Calculated properties

At the DFT-HSE06 level, AlB$_{4}$NP$_{4}$ (No. 160) shows an E$_{form}$ of -0.13 eV/atom.

According to DFT-r2SCAN, RhFe$_{3}$Si$_{4}$ (No. 146) (remark: doubtful) has a V/N of 11.5 Å³/atom.